Computed values

spin-polarised G₀W₀@r²SCAN (with PBE+U's spin-orbit coupling added) run on orthorhombic CrSBr (No. 59), start: r²SCAN finished: Eg (r²SCAN+G₀W₀+SOC) = 1.96 eV, CBM exchange splitting Δex (G₀W₀/r²SCAN + SOC) = 0.84 eV, E(lowest empty d) − E_CBM (G₀W₀/r²SCAN + SOC) = 0.00 eV